With r²SCAN molecular dynamics, we obtain for the recoil ejection of Si from the surface of (10-10) surface of β-phase Si<sub>3</sub>N<sub>4</sub>, originally clean, then O-substituted (2 N replaced by 3 O, 6.0 per nm²) (kick along the outward normal to the Si atom, which has 4 Si-O bonds to the surface and lies 2.42 Å below the highest atom, 1.32 nm² cell at 0 K) (remark: not checked against measurements; it probably has to squeeze past another atom) a threshold recoil energy of 25.5 eV and a recoil threshold energy normalised by the frozen-atom removal energy of 1.23.

With HSE06 hybrid DFT, we obtain for Mn<sub>Ga</sub>-V<sub>Ga</sub> in alpha-GaN (charge 0, spin 5/2, about Cs symmetry) (remark: may be spin-contaminated) a net spin magnetization summed over all Ga sites of 0.08 electrons, a net spin magnetization summed over all Mn sites of 3.19 electrons and a net spin magnetization summed over all N sites of 1.73 electrons.

With LAK on r²SCAN geometries, we obtain for an O atom (bonded to 2 Ga and 1 Zn; 2.84 Å from the defect) at an O vacancy holding one H (charge +1; as H on metal; the missing O was bonded to 1 Ga and 2 Zn; nearest metals Ga at 1.7 Å, Zn at 2.0 Å, Zn at 2.2 Å, Zn at 2.9 Å and Zn at 3.8 Å) in a-Ga-Zn-O (cation ratio Ga:Zn = 1:1) (remark: such values missed their lab check; a learned potential made the glass) a ¹⁷O quadrupolar coupling constant C_Q of 4.76 MHz.

With RPBE//rev-vdW-DF2, we obtain for the reaction SiH4* → SiH3* + H* on Mo(110) precovered with 2.7 N(CH3)2 per nm² (1.12 nm² cell) (remark: an adsorbed state may be short-lived; it may split as it lands) an intrinsic activation energy of the surface step, from the adsorbed reactant of 0.02 eV.

Calculations on a surface Cu atom (bonded to 8 Cu, and to In of the adsorbate; level with the adsorbate-free surface's top heavy atom; one of 2 alike) beside reacted InMe3 (split into CH3In (on Cu) and 2 × CH3 (on Cu)) on bare (100)-oriented copper surface (coverage 0.99 per nm²) with RPBE ΔSCF on r²SCAN+rVV10 geometries (remark: its lab check passed, but had no case like this; other products may be lower) yield a Cu 2p3/2 binding energy (referenced to the Fermi level, calibrated to one measured line) of 932.80 eV and a Cu 2p3/2 chemical shift referenced to the substrate's own Cu 2p3/2 line of -0.01 eV.

Calculations on a gain peak (mostly the Si-H stretch of SiH bonded to three Ru) in the infrared difference spectrum (after less before, reacting groups only, field normal to the surface, 20 cm-1 line width) of the step SiH3(NiPr2) → SiH3* + NiPr2* on bare Ru(0001) (1.0 nm² cell) with r²SCAN+rVV10 (remark: such values missed their lab check in r2SCAN+rVV10; the product may have lower forms) yield a wave number (harmonic) of 2178 cm^-1.

Calculations on Al<sub>La</sub>-Y<sub>La</sub> in hexagonal La<sub>2</sub>O<sub>3</sub> (charge +1, spin 1/2, about C1 symmetry, nucleus: La with 7 O at 2.34 to 2.84 Å, 4.62 Å from the atom with the most spin) with PBEsol on HSE06 geometries (remark: a lower, rearranged state exists; the isotropic part lacks core polarization) yield an isotropic part of the ¹³⁹La hyperfine tensor of 15.4 MHz and an anisotropic HF constant b of ¹³⁹La (defined by A∥ = a + 2b) of 9.08 MHz.

With r2SCAN meta-GGA, we obtain for an O atom (bonded to 4 Zn; 2.87 Å from the defect) at interstitial H (charge -1; as H on metal; nearest metals Zn at 1.6 Å, Zn at 1.7 Å, Zn at 2.7 Å, Zn at 2.9 Å and Zn at 3.0 Å) in a-Ga-Zn-O (cation ratio Ga:Zn = 1:5) (remark: such values missed their lab check; a learned potential made the glass; usually not the lowest form at this charge; includes a lasting rearrangement of the glass) a ¹⁷O quadrupolar coupling constant C_Q of -1.95 MHz and a quadrupolar asymmetry of 0.17.

With HSE06-D3(BJ)//r²SCAN+rVV10 with a CCSD(T) cluster correction, we obtain for the reaction Si-H* + AlCl3 → Si-Cl* + AlHCl2 (ligand's swap with surface hydrogen) on hydrogen-passivated Si(100)-2×1 surface with one H bonded to each dimer Si atom (1.18 nm² cell) (remark: not checked against measurements) an energy barrier relative to the adsorbed reactants of 0.96 eV, a saddle-point energy relative to the reactant asymptote of 0.15 eV, a reverse activation barrier E<sub>a</sub>,r with respect to the adsorbed products of 0.50 eV and an effective barrier with desorption included (largest climb from any state to a later one along the reaction path) of 1.39 eV.

With HSE06 hybrid DFT, we obtain for a C vacancy near the SiO<sub>2</sub>/4H-SiC(1-100) interface (0.2 Å into the 4H-SiC from interface 1, at a site bonded to 1 O + 3 Si) (remark: one site in one model; one charge is only metastable; the defect moves or rebonds away from this site; its rebonding leaves an atom further out short of a bond; not converged with the cell's size; this method missed its lab check; includes rebonding) a mass-weighted displacement ΔQ between charge states 0 and -2 of 4.1 amu^½ Å.

Calculations on a C atom (bonded to 3 H and Si; C-Si 1.87 Å) of intact adsorbed SiMe2(NMe2)2 on Al<sub>2</sub>O<sub>3</sub> (amorphous, 7.2 surface F per nm²) (coverage 0.90 per nm²) with PBEsol ΔSCF on r²SCAN+rVV10 geometries (remark: not checked against measurements; one small patch, and a learned potential made the glass; the surface is metastable, as it has a lower form) yield a carbon 1s core-level shift (CLS) vs. the C atom with 3 H and one Si as nearest neighbours in the free SiMe2(NMe2)2 molecule of 2.06 eV.

With DFT (PBEsol), we obtain for adsorbed atomic C on the (100) surface of TiN (space group Fm-3m) (unreconstructed, with the step along [010], on the vicinal (501) surface with terraces 10.5 Å wide, one C per 8.4 Å of step, with C at the step, bonded to 1 N of the step's edge and 1 Ti of the step's edge) a z − z(unrelaxed step edge) of 0.49 Å, an in-plane offset Δx from the unrelaxed step edge in the step-down direction of 0.17 Å and a nearest C–N separation of 1.25 Å.

With r²SCAN+rVV10, we obtain for the reaction GeH2* → Ge* + H2(g) (elimination from an adsorbed fragment; the group's H leaves with one of its own H atoms) bridging neighbouring atoms of two dimers in one row (Ge and Ge) on otherwise H-terminated Ge(001)-(2×1) (2.56 nm² cell) (remark: not checked against measurements) an overall reaction energy, products separated of 0.56 eV, an energy change of reaction up to the adsorbed products of 0.54 eV and an E<sub>des</sub> of the gaseous product of 0.02 eV.

With DFT (PBEsol), we obtain for wz-BeO with a cation-site Mg concentration of 16.7% (stress-free, one quasi-random Be40Mg8O48 cell, uniform polarization reversal through the layered hexagonal structure) (remark: the same calculation in r2SCAN+rVV10 missed its lab check; real films switch at far lower fields) an intrinsic coercive field from the maximum slope of the switching path, forward of 40.1 MV/cm and an E<sub>c</sub>,int from the path's maximum slope, backward direction of 39.5 MV/cm.

With r²SCAN+rVV10//rev-vdW-DF2, we obtain for CH<sub>3</sub>C(CH<sub>2</sub>)CH<sub>3</sub>* → CH<sub>3</sub>C(CH)CH<sub>3</sub>* + H* on the Mo/Si-terminated (110) surface of tetragonal MoSi<sub>2</sub> (remark: not checked against measurements) a surface reaction energy ΔE, each adsorbate in its own cell of 0.28 eV.

With PBEsol with spin-orbit coupling, we obtain for an α-In<sub>2</sub>Se<sub>3</sub>-structured AlGaSeTe<sub>2</sub> monolayer ordered Te-Al-Se-Ga-Te from its bottom face (relaxed from a polar start, fourfold metal below and sixfold above) (remark: not checked against measurements; the polar form is unstable; another form is lower than the polar one) a Γ-point valence band edge referenced to the upper vacuum level of -5.119 eV and a CBM with respect to the top-surface vacuum level (at 0.96 of the distance from Γ to M) of -4.851 eV.

Calculations on the transition state of the gas-phase protolysis HfI4 + HBr → HfBrI3 + HI (singlet path) with ωB97X-D3(BJ) yield a r_Hf–I (breaking bond) of 2.90 Å, a Mayer bond order of the scissile hafnium–iodine bond of 0.64, a r_H–Br (breaking bond) of 1.73 Å, a Mayer bond order of the scissile hydrogen–bromine bond of 0.41, a forming Hf–Br bond length of 2.69 Å and a Mayer bond order of the incipient Hf···Br bond of 0.65.

With HSE06-D3(BJ)//r²SCAN+rVV10, we obtain for a neutral O atom on As's site in clean GaAs(001)-β2(2×4) (2.55 nm² cell) (remark: r2SCAN+rVV10 missed its lab check; includes a rearrangement of the surface; the dopant has lost some of that site's bonds) a layer-7-to-top-layer segregation energy, negative if favourable of -0.70 eV, a segregation energy from the seventh atomic layer to the third atomic layer (a fourfold site) (negative if favourable) of -0.61 eV, a segregation energy from the seventh atomic layer to the third atomic layer (a threefold site next to one anion) (negative if favourable) of -1.44 eV and an energy of segregation from the seventh to the fifth atomic layer, negative when favourable of -0.33 eV.

With RPBE//rev-vdW-DF2, we obtain for SiH<sub>3</sub>N(CH<sub>3</sub>)<sub>2</sub>* → SiH<sub>2</sub>N(CH<sub>3</sub>)<sub>2</sub>* + H* on the Si-terminated CoSi<sub>2</sub>(111) surface with 3.6 N(CH<sub>3</sub>)<sub>2</sub>/nm² preadsorbed (1.12 nm² cell) a transition-state energy relative to the gas-phase reactant of 1.55 eV.

With transition-state theory on ωB97M-V//r²SCAN+rVV10, we obtain for the reaction O-Co(C5H5)* + NH3 → O-Co(NH2)* + CpH (co-reactant's ligand exchange; following O-H* + CoCp2 → O-Co(C5H5)* + CpH; the grafted Co is bonded to one O and one OH of the surface) on α-cristobalite SiO2(101) with 4.9 single silanols per nm² (1.63 nm² cell) (remark: r2SCAN+rVV10 missed its lab check on barriers; a spin crossing wasn't calculated; its electronic state is in doubt; the products lie above the transition state; the reference surface isn't in its lowest form) a base-10 logarithm of the per-site rate (s⁻¹, per free site) of barrier crossing from the gas at 1 Torr and 300 °C of -6.6 and a base-10 logarithm of the per-site rate (s⁻¹, per free site) of barrier crossing from the gas at 1 Torr and 400 °C of -5.6.

Calculations on the 12 non-hydroxyl O atoms (those within 4 Å of the defect) at interstitial H (charge +1; as a hydroxyl; nearest metals Zn at 2.3 Å, In at 2.6 Å, In at 2.7 Å, In at 2.7 Å and In at 2.8 Å) in a-In-Zn-O (cation ratio In:Zn = 2:1) with r2SCAN meta-GGA (remark: not checked against measurements; a learned potential made the glass; the structure isn't a minimum in HSE06; without the cell's charged background, about 0.2 eV higher per unit of positive charge) yield a mean O 1s binding energy shift in the initial-state approximation, relative to the same atoms without the defect of 0.06 eV.

Calculations on atomic H adsorbed on Al-terminated Al3Ta(110) precovered with 17.9 Ta per nm² (1.4 nm² cell) with RPBE//rev-vdW-DF2 (remark: the same calculation in rev-vdW-DF2 missed its lab check on clean surfaces) yield a ΔE<sub>form</sub>, H<sub>2</sub>(g) reference of -1.06 eV and a change in adsorbate binding energy from the clean surface (positive = weakened, negative = strengthened) of -1.20 eV.

Calculations on the gas-phase ligand-exchange reaction ReCl<sub>5</sub> + Zn(C<sub>2</sub>H<sub>5</sub>)<sub>2</sub> → Re(C<sub>2</sub>H<sub>5</sub>)Cl<sub>4</sub> + Zn(C<sub>2</sub>H<sub>5</sub>)Cl with PBE0-D3(BJ)//ωB97X-D3(BJ) (ωB97X-V for some structures) (remark: not checked against measurements; strong spin-orbit coupling is left out) yield a H(TS) − H(separated reactants) at 298 K on the triplet (S = 1) surface of -20.5 kJ/mol.

With r2SCAN meta-GGA, we obtain for rutile GeO2 (P42/mnm) with H on 2.08% of the O sites (1.5×10²¹ cm⁻³) (periodic array of neutral dopants, at the undoped r2SCAN lattice) (remark: not checked against measurements) a Δ(E<sub>F</sub> − E<sub>CBM</sub>) on switching on spin-orbit coupling for the pristine host in the rigid-band approximation (RBA) at the same n-type carrier density of 0.000 eV.

With rev-vdW-DF2 on r²SCAN+rVV10 geometries, we obtain for the reaction Si-O + NH3 → Si-NH2 + H-O of one molecule with one Si-O bond in amorphous TiSi2O6 (at one 1.6 Å bond picked as typical, with the attacked Si bonded to 4 O, and the leaving O to 1 Si and 2 Ti at angles of 100° and 151° to the bond) (remark: not checked against measurements; a learned potential made the glass; other bonds change too; the search is unsure in glasses with a metal; includes a lasting rearrangement of the glass) an energy of the pre-reaction complex relative to the gas-phase molecule and the bare glass of -0.23 eV.

With r²SCAN + one-dimensional multiphonon theory with HSE06 coupling, we obtain for the Ge<sub>Y</sub> defect in cubic Y<sub>2</sub>O<sub>3</sub> (on the Y site with 6 O neighbours at a mean 2.28 Å, net spin 0 μB at charge +1 and 1 μB at charge 0) (remark: one charge is never the lowest (negative U); the carrier changes its orbital on the way; one vibration describes it poorly; from an extrapolated curve; near or past the s-wave limit, so it only shows fast capture; such values missed their lab check badly, and real capture can be far faster) an electron capture cross-section σ<sub>n</sub> at 300 K via direct multiphonon emission, defect charge q = +1 before capture of 1.3e-13 cm².

Calculations on O_C at the C core of the Lomer edge dislocation in cubic SiC (space group #216) (Burgers vector 1/2⟨110⟩, line along ⟨110⟩, glide plane (001), core structure: 5/7 ring, one defect per 12.3 Å of line) with HSE06 on r²SCAN geometries (remark: the same calculation in r2SCAN missed its lab check in Si; may be much too strong, as the cell's other dislocations add to the shear; the crystal between the cell's cores is strongly sheared) yield a binding energy to the dislocation in charge state +2 (positive = attractive) of 1.22 eV, a binding energy to the dislocation in charge state +1 (positive = attractive) of 1.53 eV and a binding energy to the dislocation in charge state 0 (positive = attractive) of 1.80 eV.

With PBEsol ΔSCF on HSE06 geometries, we obtain for an As atom (bonded to 1 H at 1.51 Å, 1 As at 2.44 Å, 1 Ga at 2.50 Å and 1 In at 2.71 Å; bonded to the added H; 1.4 Å into the In0.5Ga0.5As from the interface) at a regular As-As bond with added 2 H (charge +2; 1.1 Å into the In0.5Ga0.5As from the interface) in a stack of Al<sub>2</sub>O<sub>3</sub>-covered, arsenic-terminated In<sub>0.5</sub>Ga<sub>0.5</sub>As(001) (remark: atoms' shifts narrowly missed their lab check; one small model of the interface; the alloy is an ordered stand-in; atoms move off their sites) an As 3d core-level shift relative to the mean binding energy inside defect-free In<sub>0.5</sub>Ga<sub>0.5</sub>As of 1.43 eV, an As 3d initial-state shift with respect to the average binding energy in the interior of the In<sub>0.5</sub>Ga<sub>0.5</sub>As without the defect of 1.24 eV and a core-hole screening term in the arsenic 3d photoemission shift from the mean line inside the In<sub>0.5</sub>Ga<sub>0.5</sub>As before the defect is introduced of 0.19 eV.

Calculations on the antipolar Pbca phase of Hf<sub>0.5</sub>Zr<sub>0.5</sub>O<sub>2</sub> with La substituted on 12.5% of the cation sites and 3.12% of the O sites vacant for charge compensation (clamped to the polar phase's (001) plane at 0% biaxial strain, in its own lowest orientation, one quasi-random Hf14Zr14La4O62 cell) with r²SCAN+rVV10 (remark: not checked against measurements) yield a shortest pseudocubic lattice parameter of 5.112 Å, a length of the middle pseudocubic axis of 5.150 Å and a long-axis lattice parameter of the pseudocubic cell of 5.287 Å.

With DD-PBE0 on HSE06 geometries, we obtain for La<sub>Hf</sub>-H<sub>i</sub> in HfZrO<sub>4</sub> (space group #7) (polar orthorhombic phase, Hf and Zr in alternate (001) planes, charge +1, spin 1/2, about C1 symmetry, nucleus: O with 1 O at 2.07 Å, 1 Hf at 2.09 Å, 1 Zr at 2.11 Å and 1 La at 2.31 Å, with the most spin) (remark: a lower, rearranged state exists) a ¹⁷O isotropic hyperfine coupling constant of -55.4 MHz, a uniaxial hyperfine constant b of the oxygen-17 nucleus (A∥ = a + 2b) of -83.9 MHz, a ¹⁷O quadrupole coupling constant of -8.60 MHz and a local spin population from Voronoi analysis of 0.509 electrons.

With RPBE, we obtain for 2-atom Sb cluster on the Pt(111) surface (lowest form found, unreacted with the surface) (remark: the same calculation in r2SCAN+rVV10 missed its lab check) an energy released per atom when isolated adatoms aggregate into the cluster (positive if exothermic) of -0.23 eV, an E<sub>detach</sub> (one atom to an isolated adatom) of -0.47 eV and a cluster binding energy per atom with respect to atoms in vacuum (> 0 if bound) of 3.95 eV.

Calculations on the aqueous-phase reaction of F⁻/NH<sub>4</sub>⁺ with the low-k OSG model cluster Si(CH<sub>3</sub>)(OH)<sub>2</sub>–OSi(OH)<sub>3</sub> that breaks the Si–O bond (3 further explicit waters, etchant at 1 mol/L, its parts already together, associative path) with ωB97M-V/C-PCM//B3LYP-D4 (remark: this method missed its lab check) yield a ΔG of the reactant complex vs. separated reactants (25 °C) of -1.5 kJ/mol, a Gibbs free energy change at 25 °C from the separated reactants to transition state 1 (Si-F bond-forming step) of 48.9 kJ/mol, a free energy of the adduct intermediate relative to the isolated reactants at 25 °C of 33.9 kJ/mol, a Gibbs energy at 25 °C of the second transition state, where the silicon–oxygen bond breaks, referenced to infinitely separated reactants of 57.8 kJ/mol and a Gibbs free energy change from the separated reactants to the product complex at 25 °C of 29.7 kJ/mol.